DFT results

1. amorphous InGaZnO4, Ga atom (bonded to 4 O; 3.51 Å from the defect) at interstitial H (charge -1; as H on metal; nearest metals Zn at 1.6 Å, Zn at 1.7 Å, Ga at 2.5 Å, Ga at 2.8 Å and In at 3.5 Å): DFT (r2SCAN) (remark: not checked against measurements; a learned potential made the glass; usually not the lowest form at this charge; includes a lasting rearrangement of the glass; without the cell's charged background, about 0.2 eV higher per unit of positive charge; with the core hole its sign may differ) initial-state Ga 1s binding-energy shift (relative to its element's mean in the defect-free film) -0.07 eV, initial-state Ga 1s binding-energy shift (relative to the same atom without the defect) -0.07 eV